With r2SCAN with HSE06 band edges, we obtain for a EuSi₂ contact to GaSb(110) (remark: this method failed a lab check: a barrier's change between two contacts on one III–V crystal; this method failed a lab check: a barrier's change between two nitrides or other such compounds on Si or Ge) an electron barrier of 0.391 eV and a hole barrier of 0.147 eV.
With r2SCAN, we obtain for amorphous DyYO3 on 4H-SiC (remark: a learned potential made the glass) an insulator density of 6.57 g/cm³ and an insulator's optical permittivity of 3.78.
Calculations on Cu₃TaTe₄(110) [P4̄3m] deposited on CuInS₂(101) [I4̄2d] with r2SCAN+rVV10 yield a work of separation of 0.669 J/m², a shortest distance across of 2.17 Å and an interface dipole of -0.978 eV.
With r2SCAN+rVV10, we obtain for NaF(100) [Fm3̄m] deposited on CsPbF₃(100) [Pm3̄m] a work of separation of 0.303 J/m², a shortest distance across of 2.33 Å and an interface dipole of 0.480 eV.
With r2SCAN+rVV10 with HSE06 band edges, we obtain for 1L-In2Se3-oct/1L-GaS (remark: this method failed a lab check: barrier for holes) a hole barrier from the lower sheet into the upper of 0.0340 eV.
Calculations on an Y₃Si₅ contact to Si(110) with r2SCAN yield an interface energy of 0.944 J/m².
Calculations on monolayer GaSe on Hf(10-10) with r2SCAN+rVV10 with HSE06 band edges (remark: the sheet didn't stay whole; this method failed a lab check: a barrier's change between two contacts, against spectra) yield an electron barrier of 1.59 eV and a hole barrier of 1.40 eV.
Calculations on CaSnO₃(0001) [R3̄] deposited on BaNiO₃(101̄0) [P6₃/mmc] with r2SCAN+rVV10 with HSE06 band edges yield a valence offset (film less substrate) of 0.307 eV and a conduction offset (film less substrate) of 1.91 eV.
With r2SCAN+rVV10, we obtain for FeNi₃(110) [Pm3̄m] deposited on Lu₂O₃(110) [Ia3̄] a shortest distance across of 1.87 Å and an interface dipole of 2.05 eV.
Calculations on the PbHfO₃–SrₓPb₁₋ₓHfO₃ (x = 0.5) heterointerface on a (001) PbHfO₃ substrate with a dielectric-dependent hybrid with spin–orbit coupling (remark: this method failed a lab check: barrier for electrons) yield an electron barrier from the first layer into the second of 0.841 eV.
With r2SCAN+rVV10 with HSE06 band edges, we obtain for BaMg₂Bi₂(101̄1) [P3̄m1] deposited on BeTe(110) [F4̄3m] a valence offset (film less substrate) of 1.76 eV and a conduction offset (film less substrate) of -0.0537 eV.
With r2SCAN+rVV10, we obtain for Fm-3m Ag(111) on I4/mmm Ca2ZnN2(110), fit 2 (remark: this method failed a lab check: work of separation) a work of separation of 1.08 J/m².
With r2SCAN+rVV10, we obtain for NbN(101̄0) [P6̄m2] deposited on BaSiO₃(001) [P2₁2₁2₁] a shortest distance across of 1.98 Å and an interface dipole of 2.63 eV.
Calculations on Ir(100) [Fm3̄m] deposited on ZrOS(100) [P2₁3] with r2SCAN+rVV10 yield a shortest distance across of 2.06 Å and an interface dipole of 1.10 eV.
With r2SCAN+rVV10, we obtain for SrS(100) [Fm3̄m] deposited on CdSe(100) [F4̄3m] a work of separation of 0.714 J/m², a shortest distance across of 2.61 Å and an interface dipole of -1.32 eV.
With r2SCAN+rVV10, we obtain for Co₂AlSi₂(0001) [P3̄m1] deposited on LaZn₅(101̄0) [P6/mmm] a work of separation of 2.59 J/m², a shortest distance across of 2.33 Å and a contact potential of 1.03 eV.